monoclinic BaSrAg (C2/m, #12); r2SCAN meta-GGA; density of states at the Fermi level 0.83 per eV per atom
rhombohedral Sc2N (R-3m, #166); r2SCAN meta-GGA; density of states at the Fermi level 0.54 per eV per atom